{"formula": "wurtzite GaN", "sg": "P63mc", "case": "Sc on Ga's site next to a vacancy of Ga, charge -2, spin 1/2, about C1 symmetry, nucleus: Ga with 4 N at 1.92 to 1.96 Å, 1.92 Å from the atom with the most spin, the lower in isotropic coupling's size of 2 such", "xc": "DD-PBE0 on HSE06 geometries", "remark": "the isotropic part lacks core polarization", "isotropic ⁶⁹Ga hyperfine coupling a [MHz]": -97.1, "axial ⁶⁹Ga hyperfine coupling b (A∥ = a + 2b) [MHz]": 0.94}